First-principles data

## MgHgZn4O6 (Cm)
AM05 results
hole effective mass (harmonic mean over directions): 0.390 mₑ
enthalpy of mixing ΔH_mix from the Cm end members MgZn₂O₃ and HgZn₂O₃: 1.536 meV per atom